DFT results

## DyCuP$_{2}$ (I$\bar{4}$m2)
DFT (r2SCAN) results
enthalpy of formation: -0.95 eV/atom

## CdZn2S2Te (P3m1)
DFT-LDA results
enthalpy of formation: -0.62 eV/atom

## SrLaAgAl (F$\bar{4}$3m)
r²SCAN-L results
enthalpy of formation: -0.25 eV/atom

## Y$_{2}$Ag$_{2}$TeSe$_{3}$ (Cm)
DFT (r2SCAN) results
enthalpy of formation: -1.35 eV/atom

## ZrVSn (P4/nmm)
PET-OMAD-S (machine-learned potential) results
enthalpy of formation: -0.34 eV/atom

## Mg2CdC3N6 (C2/m)
PET-OMAD-S (machine-learned potential) results
enthalpy of formation: -0.45 eV/atom

## AuZn (Pmma)
PET-MAD-S 1.6 (machine-learned potential) results
remark: doubtful
enthalpy of formation: -0.22 eV/atom
expt.: AuZn (Pm-3m): formation enthalpy = -46.1 kJ/mol (298 K)

## SnGe$_{12}$Si$_{3}$ (P3m1)
rVV10 results
remark: doubtful: it includes the strain energy of another functional's geometry
enthalpy of formation: 0.06 eV/atom

## In$_{2}$AlN$_{2}$Sb (P3m1)
hybrid DFT (HSE06) results
enthalpy of formation: -0.13 eV/atom

## ScAl$_{2}$N$_{3}$ (Imm2)
DFT (r2SCAN) results
enthalpy of formation: -1.62 eV/atom

## BaNi$_{2}$Al$_{2}$ (C2/m)
DFT (PBEsol) results
enthalpy of formation: -0.28 eV/atom

## CuHg$_{2}$AlSeS$_{3}$ (Cm)
DFT-LDA results
remark: doubtful: it includes the strain energy of another functional's geometry
enthalpy of formation: -0.54 eV/atom